Simulation summary

| Formula | System | Functional | Remark | ²H quadrupole coupling constant C_Q [MHz] | Quadrupolar asymmetry parameter η_Q |
|---|---|---|---|---|---|
| a-InZnO (In:Zn = 5:1) | H atom (neighbours In at 1.92 Å (which has 4 O), In at 1.97 Å (4 O), In at 2.39 Å (5 O); nearest O at 2.66 and 2.79 Å) at an O vacancy holding two H (charge +2; as one H on metal and a hydroxyl; the missing O was bonded to 3 In; nearest metals In at 2.1 Å, In at 2.1 Å, In at 2.3 Å, In at 3.4 Å and In at 3.6 Å) | r2SCAN meta-GGA | such values missed their lab check, which had only other elements; a learned potential made the glass; includes a lasting rearrangement of the glass | 0.050 | 0.19 |